With r²SCAN+U, by a search for non-collinear orders, we obtain for BaFe3AsO7 [#166] a total magnetization from a noncollinear calculation of 0.00 μB per formula unit.
With r²SCAN+U, by a search for non-collinear orders, we obtain for CsFeO2 [P21/c] a total magnetization from a noncollinear calculation of 0.00 μB per formula unit.
Calculations on Bi2Zn2Mn3In4Te8 [#25] with r²SCAN+rVV10, by a search for non-collinear orders yield a total magnetization from a noncollinear calculation of 0.92 μB per formula unit.
With r²SCAN+U, by a search for non-collinear orders, we obtain for Li3MnAl2NbO7 [#156] a total magnetization from a noncollinear calculation of 0.00 μB per formula unit.
Calculations on FeSc2AlO6 [P-6m2] with r²SCAN+U, by a search for non-collinear orders yield a total magnetization from a noncollinear calculation of 0.00 μB per formula unit.
Calculations on Fe6Ta4O19 [#162] with r²SCAN, by a search for non-collinear orders yield a total magnetization from a noncollinear calculation of 0.00 μB per formula unit.
Calculations on V3MoO6 [Ia-3] with r²SCAN+U, by a search for non-collinear orders yield a total magnetization from a noncollinear calculation of 0.00 μB per formula unit.
Calculations on Nb2V4O9 [Cc] with r²SCAN, by a search for non-collinear orders yield a total magnetization from a noncollinear calculation of 1.43 μB per formula unit.